First-principles data

HSE run on Ag2InCl5 (No. 63) finished: theoretical smallest direct gap = 3.113 eV
PET-OMat-S (machine-learned potential) run on IrZn2Cu4 (No. 160) finished: lowest optical-branch frequency at the BZ center (negative for an imaginary mode) = 35.40 cm-1
HSE run on Al4NP2Sb (No. 6) (remark: doubtful: it includes the strain energy of another functional's geometry) finished: formation energy = -0.5 eV per atom
r²SCAN run on MgVF6 (No. 8) finished: net magnetic moment μ = 0.1 μ_B/atom